DFT (r2SCAN) run on Ni7InSb2 (I4/mmm) finished: electrons per atom (filled shells, Sb 5s) = 1.6, band centre from the Fermi level (filled shells, Sb 5s) = -10.40 eV, electrons per atom (filled shells, Sb 5p) = 3.6, band centre from the Fermi level (filled shells, Sb 5p) = -4.25 eV
r2SCAN+U run on CoPa2SnO8 (Cmmm) finished: electrons per atom (filled shells, Co 3d) = 7.1, band centre from the valence band top (filled shells, Co 3d) = -2.45 eV, electrons per atom (filled shells, Pa 6d) = 1.5, band centre from the valence band top (filled shells, Pa 6d) = -3.32 eV, electrons per atom (filled shells, Pa 5f) = 1.5, band centre from the valence band top (filled shells, Pa 5f) = -1.91 eV
r2SCAN+U run on Ba3Mn2NbO9 (C2/m) finished: electrons per atom (filled shells, O 2p) = 5.1, band centre from the valence band top (filled shells, O 2p) = -2.69 eV
DFT (r2SCAN) run on Pu3SnH (Pm-3m) finished: electrons per atom (filled shells, Pu 6d) = 2.1, band centre from the Fermi level (filled shells, Pu 6d) = -2.62 eV, electrons per atom (filled shells, Pu 5f) = 5.5, band centre from the Fermi level (filled shells, Pu 5f) = -1.19 eV, electrons per atom (filled shells, Sn 5s) = 1.1, band centre from the Fermi level (filled shells, Sn 5s) = -7.46 eV
r2SCAN+rVV10 run on CaAs2I8 (P-1) finished: electrons per atom (filled shells, As 4s) = 1.9, band centre from the valence band top (filled shells, As 4s) = -10.15 eV, electrons per atom (filled shells, As 4p) = 2.8, electrons per atom (filled shells, I 5p) = 5.2, band centre from the valence band top (filled shells, I 5p) = -1.40 eV
DFT (r2SCAN) run on La2Cu3Al5 (Ibam) finished: electrons per atom (filled shells, La 5d) = 2.3, band centre from the Fermi level (filled shells, La 5d) = -1.99 eV, electrons per atom (filled shells, La 4f) = 0.1, band centre from the Fermi level (filled shells, La 4f) = -1.65 eV, electrons per atom (filled shells, Cu 3d) = 9.7, band centre from the Fermi level (filled shells, Cu 3d) = -3.34 eV
DFT (r2SCAN) run on SrMgPd5P2 (P4/mmm) finished: electrons per atom (filled shells, Pd 4d) = 9.4, band centre from the Fermi level (filled shells, Pd 4d) = -3.10 eV, electrons per atom (filled shells, P 3p) = 3.8, band centre from the Fermi level (filled shells, P 3p) = -4.32 eV
DFT (r2SCAN) run on Hf2RhCu (P4/mmm) finished: electrons per atom (filled shells, Hf 5d) = 3.0, band centre from the Fermi level (filled shells, Hf 5d) = -2.72 eV, electrons per atom (filled shells, Rh 4d) = 8.2, band centre from the Fermi level (filled shells, Rh 4d) = -3.39 eV, electrons per atom (filled shells, Cu 3d) = 9.6, band centre from the Fermi level (filled shells, Cu 3d) = -3.54 eV
DFT (r2SCAN) run on Li6Sn2O7 (P-1) finished: electrons per atom (filled shells, Sn 5s) = 0.6, band centre from the valence band top (filled shells, Sn 5s) = -5.97 eV, electrons per atom (filled shells, Sn 5p) = 0.9, band centre from the valence band top (filled shells, Sn 5p) = -3.48 eV, electrons per atom (filled shells, O 2p) = 5.2, band centre from the valence band top (filled shells, O 2p) = -1.69 eV
DFT (r2SCAN) run on Zr3NiRhCuAl3 (P-6) finished: electrons per atom (filled shells, Cu 3d) = 9.6, band centre from the Fermi level (filled shells, Cu 3d) = -3.57 eV, electrons per atom (filled shells, Al 3p) = 2.4, band centre from the Fermi level (filled shells, Al 3p) = -2.91 eV
r2SCAN+U run on TlNiTeO6 (P42nm) finished: electrons per atom (filled shells, Tl 6s) = 0.7, band centre from the valence band top (filled shells, Tl 6s) = -5.82 eV, electrons per atom (filled shells, Tl 6p) = 0.7, band centre from the valence band top (filled shells, Tl 6p) = -3.71 eV, electrons per atom (filled shells, Ni 3d) = 8.1, band centre from the valence band top (filled shells, Ni 3d) = -3.04 eV
DFT (r2SCAN) run on NdPtSn (Pnma) finished: electrons per atom (filled shells, Nd 5d) = 2.1, band centre from the Fermi level (filled shells, Nd 5d) = -2.46 eV, electrons per atom (filled shells, Pt 5d) = 9.0, band centre from the Fermi level (filled shells, Pt 5d) = -3.38 eV, electrons per atom (filled shells, Sn 5s) = 1.4, band centre from the Fermi level (filled shells, Sn 5s) = -7.80 eV
DFT (r2SCAN) run on Ca2RhPd3Ge4 (P-4m2) finished: electrons per atom (filled shells, Rh 4d) = 8.4, band centre from the Fermi level (filled shells, Rh 4d) = -2.91 eV, electrons per atom (filled shells, Pd 4d) = 9.3, band centre from the Fermi level (filled shells, Pd 4d) = -3.84 eV, electrons per atom (filled shells, Ge 4s) = 1.5, band centre from the Fermi level (filled shells, Ge 4s) = -8.92 eV
DFT (r2SCAN) run on BaPdGe2 (Cmcm) finished: electrons per atom (filled shells, Ba 5p) = 6.0, band centre from the Fermi level (filled shells, Ba 5p) = -13.26 eV, electrons per atom (filled shells, Pd 4d) = 9.3, band centre from the Fermi level (filled shells, Pd 4d) = -3.34 eV, electrons per atom (filled shells, Ge 4s) = 1.6, band centre from the Fermi level (filled shells, Ge 4s) = -8.23 eV
r2SCAN+rVV10 run on cubic Cs2AgInCl6 finished: electrons per atom (filled shells, In 5p) = 1.4, electrons per atom (filled shells, Cl 3p) = 5.6, band centre from the valence band top (filled shells, Cl 3p) = -2.25 eV
r2SCAN+U run on Ba5Mn3O12F (P63/m) finished: electrons per atom (filled shells, Ba 5p) = 5.9, band centre from the valence band top (filled shells, Ba 5p) = -11.06 eV, electrons per atom (filled shells, Mn 3d) = 4.8, band centre from the valence band top (filled shells, Mn 3d) = -4.29 eV, electrons per atom (filled shells, O 2p) = 5.0, band centre from the valence band top (filled shells, O 2p) = -2.86 eV
DFT (r2SCAN) run on La2Pt4BiSb3 (P-4m2) finished: electrons per atom (filled shells, Bi 6s) = 1.8, band centre from the Fermi level (filled shells, Bi 6s) = -11.46 eV, electrons per atom (filled shells, Bi 6p) = 3.2, band centre from the Fermi level (filled shells, Bi 6p) = -4.06 eV, electrons per atom (filled shells, Sb 5s) = 1.6, band centre from the Fermi level (filled shells, Sb 5s) = -10.21 eV
r2SCAN+U+rVV10 run on CoGa2Br6Cl2 (C2/m) finished: electrons per atom (filled shells, Co 3d) = 7.3, band centre from the valence band top (filled shells, Co 3d) = -3.41 eV, electrons per atom (filled shells, Ga 4s) = 0.9, band centre from the valence band top (filled shells, Ga 4s) = -7.44 eV, electrons per atom (filled shells, Ga 4p) = 1.6, electrons per atom (filled shells, Br 4p) = 5.3
DFT (r2SCAN) run on HfCoGe (Pnma) finished: electrons per atom (filled shells, Hf 5d) = 3.1, band centre from the Fermi level (filled shells, Hf 5d) = -2.73 eV, electrons per atom (filled shells, Co 3d) = 7.9, band centre from the Fermi level (filled shells, Co 3d) = -2.03 eV, electrons per atom (filled shells, Ge 4s) = 1.3, band centre from the Fermi level (filled shells, Ge 4s) = -9.70 eV
r2SCAN+rVV10 run on Al(OH)2Cl·2H2O (C2/c) finished: electrons per atom (filled shells, Cl 3p) = 5.6, band centre from the valence band top (filled shells, Cl 3p) = -0.54 eV
DFT (r2SCAN) run on BiSc6Se3S2 (C2/m) finished: electrons per atom (filled shells, Se 4p) = 4.8, band centre from the Fermi level (filled shells, Se 4p) = -4.91 eV, electrons per atom (filled shells, S 3p) = 4.7, band centre from the Fermi level (filled shells, S 3p) = -5.82 eV
DFT (r2SCAN) run on BaAu3In4 (P4/mmm) finished: electrons per atom (filled shells, In 5p) = 2.1, band centre from the Fermi level (filled shells, In 5p) = -3.32 eV
DFT (r2SCAN) run on Co2Te5 (C2/c) finished: electrons per atom (filled shells, Co 3d) = 8.0, band centre from the Fermi level (filled shells, Co 3d) = -2.05 eV, electrons per atom (filled shells, Te 5s) = 1.9, band centre from the Fermi level (filled shells, Te 5s) = -11.87 eV, electrons per atom (filled shells, Te 5p) = 4.1, band centre from the Fermi level (filled shells, Te 5p) = -3.71 eV
r2SCAN+U+rVV10 run on KAg2MnCl6 (P1) finished: electrons per atom (filled shells, K 3p) = 6.0, band centre from the Fermi level (filled shells, K 3p) = -12.39 eV, electrons per atom (filled shells, Ag 4d) = 9.7, band centre from the Fermi level (filled shells, Ag 4d) = -2.84 eV, electrons per atom (filled shells, Mn 3d) = 5.2, band centre from the Fermi level (filled shells, Mn 3d) = -3.31 eV
r2SCAN+rVV10 run on Ba2Cu2ThTe5 (C2/m) finished: electrons per atom (filled shells, Ba 5p) = 6.0, band centre from the valence band top (filled shells, Ba 5p) = -13.55 eV, electrons per atom (filled shells, Cu 3d) = 9.8, band centre from the valence band top (filled shells, Cu 3d) = -2.27 eV, electrons per atom (filled shells, Th 6d) = 2.6, electrons per atom (filled shells, Th 5f) = 0.6
DFT (r2SCAN) run on Ti6CoBi2 (P-62m) finished: electrons per atom (filled shells, Bi 6p) = 3.8, band centre from the Fermi level (filled shells, Bi 6p) = -3.72 eV
r2SCAN+rVV10 run on Tl2AgPbBr5 (Cmc21) finished: electrons per atom (filled shells, Tl 6s) = 2.0, band centre from the valence band top (filled shells, Tl 6s) = -3.61 eV, electrons per atom (filled shells, Tl 6p) = 0.8, electrons per atom (filled shells, Ag 4d) = 9.9, band centre from the valence band top (filled shells, Ag 4d) = -2.05 eV, electrons per atom (filled shells, Pb 6s) = 2.0
DFT (r2SCAN) run on LaCu2Si (R-3m) finished: electrons per atom (filled shells, Si 3p) = 3.4, band centre from the Fermi level (filled shells, Si 3p) = -3.22 eV
r2SCAN+rVV10 run on Tl4HgBr6 (P4/mnc) finished: electrons per atom (filled shells, Tl 6s) = 1.9, band centre from the valence band top (filled shells, Tl 6s) = -3.63 eV, electrons per atom (filled shells, Tl 6p) = 0.9, electrons per atom (filled shells, Hg 5d) = 9.9, band centre from the valence band top (filled shells, Hg 5d) = -6.28 eV, electrons per atom (filled shells, Br 4p) = 5.4
DFT (r2SCAN) run on AuSb2As (Pmm2) finished: electrons per atom (filled shells, Au 5d) = 9.6, band centre from the Fermi level (filled shells, Au 5d) = -4.76 eV, electrons per atom (filled shells, Sb 5s) = 1.8, band centre from the Fermi level (filled shells, Sb 5s) = -9.12 eV, electrons per atom (filled shells, Sb 5p) = 3.2, band centre from the Fermi level (filled shells, Sb 5p) = -3.46 eV
DFT (r2SCAN) run on BeTe (F-43m) finished: electrons per atom (filled shells, Te 5s) = 1.4, band centre from the valence band top (filled shells, Te 5s) = -11.20 eV, electrons per atom (filled shells, Te 5p) = 4.1, band centre from the valence band top (filled shells, Te 5p) = -2.83 eV
DFT (r2SCAN) run on La2RhAgC (P4/mmm) finished: electrons per atom (filled shells, Ag 4d) = 9.8, band centre from the Fermi level (filled shells, Ag 4d) = -5.13 eV, electrons per atom (filled shells, C 2p) = 3.1, band centre from the Fermi level (filled shells, C 2p) = -3.20 eV